Calculated properties

[TASK] O vacancy near the amorphous Al2O3/amorphous InGaZn4O7 interface, site with 2 Al and 2 Zn neighbors in amorphous Al2O3, 0.1 Å away from interface 1 (remark: one site in one model; shallow levels aren't counted; a nearby site is lower; a lower state of another sort isn't counted; a lower structure may be missing): stable charge state at the VBM of amorphous InGaZn4O7 = 2 e, stable charge state at the CBM of amorphous InGaZn4O7 = 0.00 e
[TASK] near-interface Zn_Hf in an a-HfO2/a-InGaZn4O7 stack, 5-coordinated site (all O) in amorphous HfO2, 1.0 Å away from interface 1 (remark: one site in one model; shallow levels aren't counted): stable charge state at the VBM of amorphous InGaZn4O7 = 2 e, stable charge state at the CBM of amorphous InGaZn4O7 = -2 e